Calculations on Au3PSe4 in Pmn21 with LDA yield a calculated band gap of 0.2 eV. With HISS+SOC, we obtain for TiNb$_2$B$_6$ in R$\bar{3}$m a calculated band gap of 0.0 eV. Calculations on In$_3$Ga$_3$AlAs$_7$ in R3m with MN12-SX yield a calculated band gap of 0.4 eV. Calculations on ordered Sr$_{0.5}$Ca$_{0.5}$S in R$\bar{3}$m with DD-PBE0 yield a calculated band gap of 3.9 eV. With HISS, we obtain for Al3GaP2As2 in Amm2 a calculated band gap of 2.2 eV. With PBE0, we obtain for Cs$_4$IF$_3$ in Pm$\bar{3}$m a calculated band gap of 6.0 eV. With PBEsol0, we obtain for Li$_2$CuRh$_3$S$_6$ in R$\bar{3}$ a calculated band gap of 2.3 eV. Calculations on LaPt2Cd2 in I4/mmm with HSE yield a calculated band gap of 0.0 eV. With TASK, we obtain for Ca3SnF2 in Cmcm (+0.8% biaxial strain in the (001) plane) a calculated band gap of 1.9 eV. Calculations on Ta$_3$Pd$_2$Zn in P4mm (fixed Zr$_3$Pd$_2$Zn cell) with LDA yield a calculated band gap of 0.0 eV. Calculations on CaMgAgLa in F$\bar{4}$3m with r²SCAN yield a calculated band gap of 0.0 eV. Calculations on Al$_3$BP$_3$As in Pmm2 (ε$_{biax}$ = +0.75% in the (001) plane) with DD-RSH-CAM yield a calculated band gap of 1.6 eV. With HSE, we obtain for 2H delafossite silver aluminate (+2.25% strain along [1$\bar{1}$00], no Poisson relaxation) a calculated band gap of 2.8 eV. Measurements on unstrained AgAlO2 (orthorhombic β, Pna21) find a band gap of 2.95 eV. With r²SCAN, we obtain for Ga2Al2N3As in Cmm2 (on the lattice of Ga2Al2N3P) (remark: doubtful: the gap is so narrow that the bands may be crossed or inverted) a calculated band gap of 0.0 eV. With HSEsol, we obtain for AlSiTe in R-3m a calculated band gap of 1.4 eV. With GGA-PBEsol, we obtain for Ti4RuPtSi4 in C2/m a calculated band gap of 0.0 eV.